DFT results

ordered In0.25Ga0.75Te0.25Se0.75 [P3m1, No. 156], In_Te[0] defect, 32-atom supercell, elemental reference states; rVV10 (remark: doubtful); formation enthalpy: 1.8 eV